Computed values

Cs2TlInI4 (space group P2/m) was studied in r2SCAN+rVV10, where its EFG tensor eigenvalue V_zz for Tl equals 2.36 ×10²¹ V/m², its EFG asymmetry parameter η at the Tl site equals 0.02, its EFG tensor eigenvalue V_zz for In equals 0.87 ×10²¹ V/m², its EFG asymmetry parameter η at the In site equals 0.03, its unsigned quadrupole coupling constant (QCC) of In equals 16.3 MHz and its max. NQR freq. (In) equals 2.71 MHz.
Within r2SCAN+rVV10, cubic Rb6BaI8 (space group #225) is found to have a shortest Ba–I distance of 3.44 Å and a shortest Rb–I distance of 3.65 Å.
rhombohedral KTaBr3Cl3 (space group #160) was studied in r2SCAN+rVV10, where its ΔE_f equals -1.55 eV/atom.
tetragonal Rb4PoSe (space group #123) was studied in HSE, where its computed E_gap equals 2.29 eV.